Computed values

formula & case & method & remark & result \\
\hline
bare TiN(100) & reaction LaCp3 → C15H14La* + H* (by C-H scission, on the surface's metal atoms; LaCp3 = tris(cyclopentadienyl)lanthanum) at a full inhibitor layer of aniline (bound by aniline → C6H6N* + ½ H2; 4.5 per nm²), 1.78 nm² cell & r2SCAN+rVV10 & other bonds change too & transition-state C–H distance (reacting atoms) 1.46 angstrom; transition-state H–Ti distance (reacting atoms) 2.50 angstrom; transition-state C–Ti distance (reacting atoms) 2.20 angstrom \\
amorphous HfO2 with 6.7 OH/nm² after Ru(chd)(CO)3 → Ru(chd)(CO)2* + CO & reaction Ru(chd)(CO)2* + H2 → Ru(chd)(CO)(H2)* + CO, 1.19 nm² cell, gas at 10 Pa & transition-state theory on ωB97M-V//r2SCAN+rVV10 & not checked against measurements; one patch of a glass that a learned potential made; with estimated vibrations & log10(r_net / s⁻¹) per site at 150 °C, competing reactions neglected -12.5; log10(r_net / s⁻¹) per site at 250 °C, competing reactions neglected -9.4; log10(r_net / s⁻¹) per site at 350 °C, competing reactions neglected -7.2; log10(r_net / s⁻¹) per site at 450 °C, competing reactions neglected -5.6 \\
methylated amorphous SiO2 (a model of SiOCH), with 2.8 Si-CH3 and 1.4 OH per nm² & reaction O-H* + CoCp(CO)2 → O-Co(CO)2* + CpH (CoCp(CO)2 = dicarbonyl(cyclopentadienyl)cobalt) at a full inhibitor layer of acetic acid (bound by AcOH + OH* → C2H3O2* + H2O; 0.7 per nm²), 1.45 nm² cell, gas at 10 Pa & transition-state theory on r2SCAN+rVV10 & not checked against measurements; one patch of a glass that a learned potential made; the slab may have a lower form; with estimated vibrations & log10(r_net / s⁻¹) per site at 150 °C, competing reactions neglected -22.8; log10(r_net / s⁻¹) per site at 250 °C, competing reactions neglected -18.6; log10(r_net / s⁻¹) per site at 350 °C, competing reactions neglected -15.8 \\
clean (10-10) facet of Ru & reaction HfCl4 → HfCl3* + Cl* at a full inhibitor layer of aniline (bound by aniline → C6H6N* + ½ H2; 3.3 per nm²), less one molecule per cell,, 0.92 nm² cell & rev-vdW-DF2//r2SCAN+rVV10 & not checked against measurements; its electronic state is in doubt; r2SCAN+rVV10's magnetism here may be an artefact & TS energy relative to separated reactants -1.02 eV; activation energy from the adsorbed state 0.41 eV; change in transition-state energy due to the inhibitor (inhibited − uninhibited, most favorable site on each) 2.68 eV; adsorbed-product state energy with respect to the isolated reactants -1.82 eV \\
clean (110) facet of W & reaction Hf(NMe2)4 → C8H23HfN4* + H* (by C-H scission; Hf(NMe2)4 = tetrakis(dimethylamido)hafnium) at a full inhibitor layer of diethyl disulfide (bound by Et2S2 → 2 C2H5S*; 2.7 per nm²), less one molecule per cell,, 1.48 nm² cell & optB88-vdW//r2SCAN+rVV10 & not checked against measurements & adsorbed-product state energy with respect to the isolated reactants -1.37 eV \\
clean (110) facet of Cu & reaction Ru(tmm)(CO)3 → Ru(tmm)(CO)2* + CO* (Ru(tmm)(CO)3 = tricarbonyl(trimethylenemethane)ruthenium) at a full inhibitor layer of aniline (bound by aniline → C6H6N* + ½ H2; 3.7 per nm²), less one molecule per cell,, 1.08 nm² cell & rev-vdW-DF2//r2SCAN+rVV10 & not checked against measurements; the inhibitors move aside, over an unknown barrier & adsorbed-product state energy with respect to the isolated reactants -0.06 eV \\
non-crystalline Si3N4 with 4.3 surface NH2 and 4.3 surface NH per square nanometer & tetrakis(dimethylamido)hafnium adsorbed on a full inhibitor layer of octylphosphonic acid (bound by OctPO3H2 + NH2* → PC8H18O3* + NH3; 4.3 per nm²), 1.16 nm² cell & optB88-vdW//r2SCAN+rVV10 & not checked against measurements; one patch of a glass that a learned potential made; the slab has a lower form & energy change on adsorption of the intact molecule (negative if bound) -0.86 eV \\